1. amorphous InGaZnO4 of low density (5.53 g/cm³), O atom (bonded to 1 In and 2 Ga; 1.68 Å from the defect) at interstitial H (charge +1; as a hydroxyl; nearest metals Ga at 2.4 Å, Ga at 2.5 Å, In at 2.7 Å, Ga at 2.8 Å and In at 3.5 Å): r2SCAN meta-GGA (remark: not checked against measurements; a learned potential made the glass; without the cell's charged background, about 0.2 eV higher per unit of positive charge; with the core hole its sign may differ) O 1s binding energy shift in the initial-state approximation, relative to the O mean in the pristine film 0.62 eV, initial-state oxygen 1s core-electron binding energy minus that of the same atom without the defect 0.70 eV